With HSE06 hybrid DFT, we obtain for C on O's site next to Ga on Zr's site in monoclinic ZrO2 in P21/c (charge +2, spin 1/2, on the O site with 3 Zr at a mean 2.09 Å, about C1 symmetry, nucleus: Zr with 6 O at 2.02 to 2.28 Å and 1 C at 2.68 Å, 2.68 Å from the atom with the most spin) (remark: the isotropic part is numerically unsure by about 3 MHz; the isotropic part lacks core polarization) a principal ⁹¹Zr hyperfine value (smallest in size) of 4.17 MHz, a principal ⁹¹Zr hyperfine value (middle in size) of 12.0 MHz and a principal ⁹¹Zr hyperfine value (largest in size) of -16.8 MHz.